Simulation summary

1. V<sub>3</sub>Ni<sub>20</sub>P<sub>6</sub> (Fm-3m): r²SCAN theoretical density 7.67 g/cc, formation energy ΔE<sub>cp</sub> relative to the most competing phases 52 meV per atom, cohesive energy (E<sub>coh</sub>) 4.79 eV per atom, DOS at E<sub>F</sub> 0.41 per eV per atom